Simulation summary

At the r2SCAN meta-GGA level, ordered MgSn0.75Ge0.25As2 (P1, No. 1) (+1% uniaxial strain along [001]) shows an electron effective mass of 0.10 m_e.
According to vdW-DF3-opt1, Ru5CuAl6 (Cmmm) has a calculated bandgap of 0.00 eV.
According to HSE06 hybrid DFT, ordered CrAl0.5In0.5Se3 (Cm, No. 8) (spins alternating (001) planes) has a calculated lowest direct band-gap energy E_dir of 1.798 eV and a largest atomic spin magnetic moment of 3.203 μ_B.
According to r²SCAN+D3(BJ), CdZn6Se7 (R3m) (+1.5% biaxial strain in the (0001) plane) has an electron effective mass of 0.12 m_e.
According to DFT (PBEsol), NbWFe2Co8 (P-4m2, No. 115) (+2.25% biaxial strain in the (100) plane, other dimensions held) has a density of states within about 0.4 eV of the Fermi energy of 1.340 states/eV per atom, a spin polarization around the Fermi energy of -51.16 %, a largest atomic spin magnetic moment of 2.691 μ_B and an average in-plane normal stress (+ tensile, − compressive) of 11.04 GPa.
At the vdW-DF3-opt1 level, BiN9 (R-3, No. 148) (remark: doubtful: it includes the strain energy of another functional's geometry) shows a ΔHf of 0.46 eV/atom.
At the DFT (PBEsol) level, Pt3AgCu4 (P2/m) shows a lattice constant a of 5.415 Å, a lattice constant b of 2.730 Å, a c-axis lattice parameter of 7.338 Å, a mass density of 14.50 g/cc, an average nearest-neighbor distance of 2.600 Å and a cell angle beta (conventional cell) of 90.39 degrees.
At the r²SCAN+rVV10 level, Ni2PbGa2 (P63/mmc) shows a density of states within about 0.2 eV of the Fermi energy of 0.379 states/eV per atom.
According to r2SCAN meta-GGA, Sc2GeO4 (Fd-3m, No. 227) (at 16 GPa) has an atomic volume of 12.0 Å³ per atom.
According to r2SCAN meta-GGA, CrCu3 (Pm-3m, No. 221) (remark: not the ground state) has a K0 of 136 GPa.
At the HSE06 hybrid DFT level, TiTaRh5Pt (Pmm2, No. 25) shows a density of states within about 0.2 eV of the Fermi energy of 0.376 states/eV per atom, an isotropic shear modulus μ (Hill approximation) of 167.4 GPa, a Hill Young's modulus EH of 419.3 GPa, a polycrystalline Poisson's ratio ν (Hill average) of 0.252, a longitudinal wave speed cL in a polycrystal of 6.062 km/s and a polycrystalline transverse sound velocity of 3.489 km/s.
At the HSE06 hybrid DFT level, LaRu2FeO6 (R3) (+2.4% biaxial strain in the (0001) plane, other dimensions held) shows a largest atomic spin magnetic moment of 4.112 μ_B.